Mg2GeO4 (Fd-3m): theory against experiment

Longitudinal speed of sound. Measurements give 8.54 km/s (spinel, polycrystal). Calculations give 8.615 km/s with hybrid DFT (HSE06), 8.187 km/s with MACE-MPA-0 (machine-learned potential), 8.186 km/s with rigid-ion Morse (force field), 8.085 km/s with SevenNet-0 (machine-learned potential), 8.645 km/s with DFT (r2SCAN), 8.58 km/s with r2SCAN, from the elastic constants and 8.37 km/s with DFT (PBEsol).

C12. In the lab it is 118 GPa (spinel, single crystal, 298 K). Calculations give 116.5 GPa with DFT (PBEsol), 120.6 GPa with hybrid DFT (HSE06), 109.7 GPa with SevenNet-0 (machine-learned potential), 127 GPa with rigid-ion Morse (force field), 122 GPa with DFT (r2SCAN) and 103.3 GPa with MACE-MPA-0 (machine-learned potential).

Shear modulus. In the lab it is 110 GPa (spinel, single crystal, 298 K). Calculations give 109 GPa with r2SCAN+U, 94.25 GPa with MACE-MPA-0 (machine-learned potential), 110 GPa with r2SCAN+rVV10, 109.7 GPa with hybrid DFT (HSE06), 100.9 GPa with DFT (PBEsol), 85.22 GPa with rigid-ion Morse (force field), 88.72 GPa with SevenNet-0 (machine-learned potential) and 109 GPa with DFT (r2SCAN).